intermetallic NbW$_5$ (space group Cmmm, #65) by r²SCAN => nearest-neighbour spacing d(W–W) 2.74 Å, Nb–W nearest-neighbor distance 2.77 Å
Pb$_3$Ga$_2$I$_8$ (lead gallium iodide) (space group C2/m, #12) by r2SCAN+rVV10 => Pb–I nearest-neighbor distance 3.13 Å, Ga–I nearest-neighbor distance 3.21 Å